crystal  symmetry  theory  remark  formation energy [eV/atom]
trigonal Sr5PbTe6  P-31m  r2SCAN  -  -1.72
tetragonal SnZnO2  P4mm  LAK  doubtful: it includes the strain energy of another functional's geometry  -1.41
monoclinic La2Sc4As2S  Cm  HSE06  doubtful: it includes the strain energy of another functional's geometry  -1.15
CTe2  Pnma  r2SCAN+rVV10  -  1.14